* Y2Ge3Cl [Cmcm], (010) surface: r2SCAN+rVV10 surface energy σ 0.40 J m-2
* (112) intermetallic Ti3Cu4Sn4 surface [I-42m, No. 121]: r2SCAN (remark: may be polar) surface energy σ 1.38 J m-2